At the r2SCAN level, a Ga atom (bonded to 4 O; 3.97 Å from the defect) at an O vacancy holding one H (charge +1; as H on metal; the missing O was bonded to 3 In and 1 Ga; nearest metals Ga at 1.9 Å, In at 2.5 Å, In at 2.5 Å, In at 2.6 Å and Ga at 3.3 Å) in a-InGaZnO4 (low density, 5.53 g/cc) (remark: not checked against measurements; a learned potential made the glass; without the cell's charged background, about 0.2 eV higher per unit of positive charge; with the core hole its sign may differ) shows a Ga 1s XPS binding energy shift (initial-state approximation) referenced to the mean of all Ga sites in the defect-free film of 0.07 eV and a change in the atom's initial-state Ga 1s binding energy on introducing the defect of -0.03 eV.